DFT results

With PBEsol, we obtain for P substituting for N (site 6 of 6) in Hf2ZrTa3N6 [P3m1] (1 in 24) a density of states within about 0.4 eV of the Fermi energy of 0.298 states/eV per atom.

Calculations on ordered W<sub>0.5</sub>Mo<sub>0.5</sub>GeSi [P4mm] with rev-vdW-DF2 yield a density of states within about 0.4 eV of the Fermi energy of 0.189 states/eV per atom.